Computed values

When BiAlRbH (space group No. 156) is calculated with DFT (PBEsol), the lowest zone-center optical phonon frequency (negative if imaginary) is 67.08 cm⁻¹.

We ran DFT (PBEsol) on In<sub>6</sub>CoLa (space group No. 123) and found that its lowest zone-center optical phonon frequency (negative if imaginary) is 25.82 cm⁻¹.

When C<sub>32</sub>H<sub>16</sub>O<sub>6</sub> (space group No. 14) (under 3 GPa pressure) is calculated with HSE06+D3(BJ) (remark: doubtful: the cell isn't fully relaxed), the lowest zone-center optical phonon frequency (negative if imaginary) is 25.18 cm⁻¹.

We ran PET-MAD-S 1.6 (machine-learned potential) on AlGaPSb (space group No. 156) (+1.12% shear deformation between [0001] and [11-20]) and found that its lowest zone-center optical phonon frequency (negative if imaginary) is 61.87 cm⁻¹.

When ZnPb<sub>3</sub>S<sub>4</sub> (space group No. 215) is calculated with MACE-MPA-0 (machine-learned potential), the lowest zone-center optical phonon frequency (negative if imaginary) is 28.83 cm⁻¹.

When MoNb<sub>4</sub>Ti (space group No. 216) is calculated with hybrid DFT (HSE06), the lowest zone-center optical phonon frequency (negative if imaginary) is 111.6 cm⁻¹.

We ran CHGNet 0.3.0+D3(BJ) (machine-learned potential) on Cd<sub>2</sub>SeTe (space group No. 115) ([100] axis strained by +3%, remaining dimensions unchanged) and found that its lowest zone-center optical phonon frequency (negative if imaginary) is 27.45 cm⁻¹.

We ran DFT (PBEsol) on PdRhLa<sub>2</sub>B<sub>2</sub>N<sub>2</sub> (space group No. 115) and found that its lowest zone-center optical phonon frequency (negative if imaginary) is 109.8 cm⁻¹.

When C<sub>7</sub>H<sub>3</sub>IN<sub>4</sub> (space group No. 4) (under 4.5 GPa pressure) is calculated with r2SCAN+D3(BJ), the lowest zone-center optical phonon frequency (negative if imaginary) is 44.09 cm⁻¹.

We ran DFT (r2SCAN) on Sn<sub>2</sub>AgCa (space group No. 129) and found that its lowest zone-center optical phonon frequency (negative if imaginary) is 25.10 cm⁻¹.

When Ag<sub>4</sub>Mo (space group No. 87) is calculated with MACE-MPA-0 (machine-learned potential), the lowest zone-center optical phonon frequency (negative if imaginary) is 102.1 cm⁻¹.

We ran PET-OMat-S (machine-learned potential) on Ta2Ni12AlGa (space group I4/mmm) and found that its lowest zone-center optical phonon frequency (negative if imaginary) is 108.5 cm⁻¹.

We ran SevenNet-0+D3(BJ) (machine-learned potential) on CsNa2TaSe3O (space group Cm) and found that its lowest zone-center optical phonon frequency (negative if imaginary) is 42.75 cm⁻¹.

When Pt<sub>3</sub>Ir<sub>3</sub>W<sub>2</sub> (space group No. 187) is calculated with SevenNet-l3i5 (machine-learned potential), the lowest zone-center optical phonon frequency (negative if imaginary) is 77.11 cm⁻¹.

When Mg2GeS4 (space group P-3m1) is calculated with MACE-MPA-0 (machine-learned potential), the lowest zone-center optical phonon frequency (negative if imaginary) is 81.38 cm⁻¹.

We ran DFT (r2SCAN) on rock salt InN (-2.4% (001) biaxial strain) and found that its lowest zone-center optical phonon frequency (negative if imaginary) is 172.1 cm⁻¹.